Calculated properties

Calculations on La4As [Pm-3m, #221] with hybrid DFT (HSE06) yield a heat of formation of -0.49 eV/atom.